{"formula": "fluorite-type PtAl2", "sg": "Fm-3m", "case": "-3.6% uniaxial strain along [001]", "xc": "r²SCAN", "crystal density [g/cc]": 8.110, "mean nearest-neighbour (NN) spacing [Å]": 2.550, "distance from platinum to the closest atom in its first coordination shell [Å]": 2.550, "longest Pt–neighbour distance in the first coordination sphere [Å]": 2.550, "avg. transverse strain εT [%]": 1.384, "lab value": "unstrained PtAl2 (Fm-3m): density 7.963 g/cm³ (X-ray)"}
{"formula": "Sb4Se3", "sg": "Pnma", "case": "at 1.5 GPa", "xc": "N12-SX", "theoretical minimum direct band gap [eV]": 1.446}
{"formula": "RhAl5", "sg": "P4/mmm", "xc": "r2SCAN+rVV10", "cell volume per atom [Å³/atom]": 15.1}
{"formula": "YCd2SbO6", "sg": "R3", "case": "at the lattice parameters of YCd2BiO6", "xc": "MGGAC", "theoretical E_gap [eV]": 2.55}
{"formula": "ZrTaV4", "sg": "F-43m", "xc": "AM05", "cell volume per atom [Å³/atom]": 15.2}
{"formula": "SnHfSiGeO7", "sg": "P1", "case": "[001] axis strained uniaxially by -2.4%", "xc": "PBEsol", "εs": 20.2}
{"formula": "InGaP2O8", "sg": "C2", "xc": "LDA", "theoretical E_gap [eV]": 3.63}
{"formula": "Bi4S3O4", "sg": "Amm2", "xc": "PBEsol", "electron effective mass [m_e]": 0.42}
{"formula": "Ba2Au2Sn", "sg": "Immm", "case": "biaxial ε∥ = -1.5%, (100) plane", "xc": "PBEsol", "wavenumber of the lowest-lying optical phonon at the Brillouin zone centre (negative if imaginary) [cm-1]": 52.92}
{"formula": "Ga5N3O3", "sg": "Pmm2", "xc": "MS0", "theoretical E_gap [eV]": 1.99}
{"formula": "Pt2Mo-type MoNi2", "case": "biaxial ε∥ = -4.5%, (001) plane", "xc": "HSE06", "theoretical E_gap [eV]": 0.00}
{"formula": "In5P2As2Sb", "sg": "Imm2", "xc": "PET-OMAD-S (machine-learned potential)", "elastic-constant Debye temperature TD [K]": 233.7}
{"formula": "ScNi2P2", "sg": "P-3m1", "xc": "r²SCAN", "polycrystalline shear modulus in the Voigt-Reuss-Hill approximation [GPa]": 59.08, "Young's modulus (Voigt–Reuss–Hill average) [GPa]": 155.5, "elastic constant C11 [GPa]": 216.3, "elastic constant C12 [GPa]": 89.89, "elastic constant C13 [GPa]": 112.1, "elastic constant C33 [GPa]": 206.1}
{"formula": "TiMn2Ga", "sg": "Fm-3m", "case": "at the lattice parameters of WMn2Ga", "xc": "r²SCAN", "remark": "doubtful; without LO-TO splitting", "top zone-centre optical mode [cm-1]": 248}
{"formula": "CsK2Br3", "sg": "P-3m1", "xc": "PBEsol", "electron effective mass [m_e]": 0.37}
{"formula": "BaBe2P2", "sg": "I4/mmm", "xc": "HSE06", "theoretical E_gap [eV]": 0.87}
{"formula": "Ti2SiN", "sg": "R3m", "xc": "HSE06", "remark": "doubtful: it includes the strain energy of another functional's geometry", "heat of formation [eV per atom]": -1.27}
{"formula": "Ba2SrAl2O6", "sg": "C2/m", "xc": "r²SCAN", "crystal density [g/cc]": 4.553, "mean nearest-neighbour (NN) spacing [Å]": 1.951, "unit cell dimension a [Å]": 10.28, "length of lattice vector b [Å]": 6.054, "cell parameter along the c axis [Å]": 6.728, "β angle of the conventional unit cell [°]": 116.9}
{"formula": "LiVCoAl", "sg": "F-43m", "xc": "revPBE0", "Γ-point frequency of the computational cell's topmost phonon branch [cm-1]": 549.4}
{"formula": "In2Ga4PAs5", "sg": "Pmm2", "xc": "HSE06", "cell volume per atom [Å³/atom]": 24.2}
{"formula": "LiCuHgSnS4", "sg": "I-4", "xc": "r2SCAN+SOC", "electron effective mass [m_e]": 0.15}
{"formula": "Sr2AlNbO6", "sg": "Fm-3m", "case": "+0.8% uniaxial strain along [110]", "xc": "PBEsol", "cell volume per atom [Å³/atom]": 11.8}
{"formula": "PtS2Cl2", "sg": "C2/m", "case": "+2.4% uniaxial strain along [010]", "xc": "HSE06+D3", "theoretical E_gap [eV]": 1.09}
{"formula": "Cu3SbTe4", "sg": "P-43m", "xc": "HSE06", "theoretical E_gap [eV]": 0.00}
{"formula": "YIn2GaN4", "sg": "P-42m", "case": "at the lattice parameters of YScIn2N4", "xc": "PBEsol", "remark": "doubtful", "εs": 14.2}
{"formula": "ordered PbSe0.8Te0.2", "sg": "R3m", "xc": "HSE06", "heat of formation [eV per atom]": -0.44}
{"formula": "RuNiCuAl3", "sg": "P4mm", "xc": "PBEsol", "heat of formation [eV per atom]": -0.55}
{"formula": "Rb2Mg2H4ClF", "sg": "I4/mmm", "xc": "PET-MAD-S 1.6 (machine-learned potential)", "polycrystalline shear modulus in the Voigt-Reuss-Hill approximation [GPa]": 27.60, "Young's modulus (Voigt–Reuss–Hill average) [GPa]": 67.06, "Γ-point frequency of the computational cell's topmost phonon branch [cm-1]": 1018, "Hill-averaged Poisson ratio": 0.215, "longitudinal sound velocity vl (polycrystalline) [km s⁻¹]": 5.152, "shear sound speed (polycrystalline) [km s⁻¹]": 3.104}
{"formula": "Mg2ScZn", "sg": "F-43m", "xc": "r²SCAN", "near-Fermi-level density of states (DOS, window half-width ≈ 0.2 eV) [states/eV per atom]": 0.418, "⟨vF⟩ [10⁵ m/s]": 6.274, "directionally averaged bare plasma frequency [eV]": 4.871, "(ρλ)_avg over directions [10⁻¹⁶ Ω m²]": 13.79}
{"formula": "Sn3Si2", "sg": "Imm2", "case": "-0.5% uniaxial strain along [010]", "xc": "r²SCAN", "cell volume per atom [Å³/atom]": 28.6}
{"formula": "In2Mg", "sg": "C2/m", "xc": "PBEsol", "remark": "without LO-TO splitting", "top zone-centre optical mode [cm-1]": 191}
{"formula": "Cd6SeS5", "sg": "P-62m", "xc": "WC", "remark": "doubtful", "direction-averaged hole mass mh (harmonic mean) [m_e]": 0.456}